diamond cubic Si (Fd-3m), substitutional Pd impurity (PdSi), charge +1, spin 1/2, about C3v symmetry / DD-PBE0 on HSE06 geometries / total spin-up minus spin-down population of the Pd atoms: 0.17 electrons / total spin-up minus spin-down population of the Si atoms: 0.83 electrons